Calculated properties

Ta2Pt3Se8 (space group Pbam, #55) by hybrid DFT (HSE06) -> theoretical band gap Eg 1.2 eV
rock-salt ZrO (space group Fm-3m, #225), (311) facet by DFT (PBE) (remark: perhaps lowered by a distortion) -> surface energy 0.6 J/m2
TaSI2 (space group C2/m, #12) by HSE06+D3 -> magnetic moment per atom 0.0 Bohr magnetons per atom
Th7Se8 (space group Fm-3m, #225) by r2SCAN+rVV10 -> heat of formation -1.8 eV per atom
SnO2 (space group C2/m, #12) by DFT (r2SCAN) -> magnetic moment per atom 0.0 Bohr magnetons per atom
LiZnAlF6 (space group P2) by hybrid DFT (HSE06) -> theoretical band gap Eg 8.0 eV
inverse perovskite La3InO by DFT (r2SCAN) (remark: the magnetic order is undecided) -> highest magnetic moment on any atom 0.02 μ_B, μ0M 0.02 T, absolute value of the spin polarization at EF 6 %, min(E_non-FM) − EFM 1 meV per magnetic atom
RhSi (space group Pnma) by DFT (r2SCAN) -> ρ 7.96 g/cc, energy above the convex hull of competing phases -49 meV/atom, E_coh per atom 5.90 eV per atom, Fermi-level density of states 0.27 per eV per atom; vs experimental value: density 8.071 g/cm³ (MnP type, X-ray density)
DyPtSn (space group P-62m, #189) by DFT (r2SCAN) (remark: 4f moments left out) -> magnetic moment per atom 0.0 Bohr magnetons per atom
Zn4SiTe6 (space group P2_1, #4) by r2SCAN+rVV10 -> ρ 5.47 g/cc, energy above the convex hull of competing phases 19 meV/atom, E_coh per atom 2.81 eV per atom
AgCuS (space group Cmcm, #63) by DFT (r2SCAN) -> modulus of rigidity (G) 16 GPa, Young's modulus E 45 GPa
MgPd2Zn (space group Fm-3m, #225) by DFT (r2SCAN) -> atomic volume 15 Å3/atom
AcRuSb2 (space group P4/nmm, #129) by DFT (r2SCAN) -> theoretical band gap Eg 0.0 eV
MgCN2 (space group P6_3/mmc, #194) by hybrid DFT (HSE06) -> theoretical band gap Eg 5.0 eV
UMoO4F4 (space group P321, #150) by r2SCAN+rVV10 -> magnetic moment per atom 0.0 Bohr magnetons per atom
Zn(pyrazine)2TiF6 at +2% strain by PBE-D4 -> pore limiting diameter (PLD) 3.67 Å, binding energy of CO2 49.0 kJ mol⁻¹, binding energy of C2H2 52.2 kJ mol⁻¹, Eb(Xe) 34.6 kJ mol⁻¹
SrBe2N2 (space group I4/mcm, #140) by the study of doping limits (r2SCAN, against HSE06's band edges) -> p-type pinning energy relative to the VBM 0.39 eV, n-type doping limit below the CBM -0.96 eV
LaSeI (space group R-3m, #166) by HSE06+D3 -> magnetic moment per atom 0.0 Bohr magnetons per atom
tetragonal SrTiO3 (space group I4/mcm), ion: Cu, by: interstitial, directions: 1 by r2SCAN (on a learned potential's structures, which DFT didn't relax again where its forces were small, with any size correction from that potential's own relaxations) -> diffusion barrier for interstitial Cu 1.32 eV
Cd3GeSe5 (space group C2221) by r2SCAN+rVV10 -> heat of formation -0.6 eV per atom
NdBeSi (space group P63/mmc) by DFT (r2SCAN) -> heat of formation -0.6 eV per atom
C: diamond with 4 H added, in charge state −1, structure 424332 by PBEsol -> energy relative to the starting structure -0.75 eV
SrGeTeO6 (space group P312) by DFT (r2SCAN) -> ρ 5.25 g/cc, energy above the convex hull of competing phases -58 meV/atom, E_coh per atom 4.75 eV per atom
ZrZnPN (space group P3m1, #156) by HSE06+D3 -> magnetic moment per atom 0.0 Bohr magnetons per atom